Calculated properties

According to DFT-PBEsol, a (0001)-oriented surface of cobalt metal (space group R-3m) (14.7 Å slab) has a net spin moment of 1.70 Bohr magnetons per atom.

At the DFT (r2SCAN) level, a (10-10)-oriented surface of cobaltous oxide (space group P6_3mc) (7.0 Å slab) (remark: not the ground state) shows a net spin moment of 1.40 Bohr magnetons per atom.

At the DFT-PBEsol level, a (001)-oriented surface of AlMo4S8 (space group I-4m2) (14.5 Å slab) shows a net spin moment of 0.01 Bohr magnetons per atom.

According to DFT (r2SCAN), a (10-10)-oriented surface of iron diboride (space group P6_3/mmc) (4.8 Å slab) has a net spin moment of 0.24 Bohr magnetons per atom.

At the DFT (r2SCAN) level, a (010)-oriented surface of Ag2Cu2O6Te (space group C2/m) (8.8 Å slab) (remark: not the ground state) shows a net spin moment of 0.18 Bohr magnetons per atom.

According to DFT-PBEsol, a (010)-oriented surface of CuF4Na2 (space group P2_1/c) (13.8 Å slab) has a net spin moment of 0.14 Bohr magnetons per atom.

According to rVV10, RhMn3Se8 (space group P-3m1) has a net spin moment of 0.70 Bohr magnetons per atom.

At the DFT-PBEsol level, a (001)-oriented surface of FeNi6Pd2 (space group C2/m) (10.8 Å slab) shows a net spin moment of 0.83 Bohr magnetons per atom.

According to DFT (r2SCAN), a (100)-oriented film of GeMn5 (~7 Å thick, outermost Mn replaced by Fe) has a net spin moment of 2.16 Bohr magnetons per atom.

At the DFT (r2SCAN) level, CrFeIr6 (space group Pmma) (remark: not the ground state) shows a net spin moment of 0.58 Bohr magnetons per atom.

According to DFT-PBEsol, the (001) surface of Nb8Fe (space group Fmmm) (6.8 Å film) has a net spin moment of 0.16 Bohr magnetons per atom.

At the DFT (r2SCAN) level, a (001)-oriented surface of Ag2Au6Mn (space group C2/m) (16.4 Å slab) shows a net spin moment of 0.51 Bohr magnetons per atom.

At the DFT (r2SCAN) level, a (100)-oriented surface of plutonium(III) oxyfluoride (space group P4/nmm) (7.8 Å slab) shows a net spin moment of 1.67 Bohr magnetons per atom.

At the DFT (r2SCAN) level, CoFe4Ni2 (space group Fmm2) shows a net spin moment of 2.01 Bohr magnetons per atom.

At the AM05 level, a (100)-oriented surface of F6FeMgSn (space group C2) (5.3 Å slab) shows a net spin moment of 0.44 Bohr magnetons per atom.

At the DFT (r2SCAN) level, a (11-20)-oriented surface of CoCuRu2 (space group P-6m2) (6.5 Å slab) shows a net spin moment of 0.82 Bohr magnetons per atom.

At the hybrid DFT (HSE06) level, a (110)-oriented surface of GeMnRhTi (space group F-43m) (10.5 Å slab) (remark: doubtful) shows a net spin moment of 0.30 Bohr magnetons per atom.

At the HISS level, Pu2RuOsB8 (space group Amm2) (remark: not the ground state) shows a net spin moment of 0.83 Bohr magnetons per atom.

According to DFT (LDA), a (010)-oriented surface of B4V3 (space group Immm) (6.0 Å slab) has a net spin moment of 0.16 Bohr magnetons per atom.

According to DFT (r2SCAN), MoRuSi3VZr3 (space group Pm) has a net spin moment of 0.30 Bohr magnetons per atom.

At the DFT (LDA) level, a (0001)-oriented surface of Cd2EuSb2 (space group P-3m1) (14.9 Å slab) shows a net spin moment of 1.39 Bohr magnetons per atom.

At the hybrid DFT (HSE06) level, a (100)-oriented surface of Fe2GaMn (space group Immm) (8.8 Å slab) shows a net spin moment of 2.42 Bohr magnetons per atom.

According to hybrid DFT (HSE06), a nanosheet of manganese disulphide (space group R-3m) (3 ML) has a net spin moment of 1.00 Bohr magnetons per atom.

According to hybrid DFT (HSE06), ZrFe2Al (space group Immm) (remark: doubtful: the cells may be in different spin or electronic states, so their differences needn't come from the stated change) has a net spin moment of 1.30 Bohr magnetons per atom.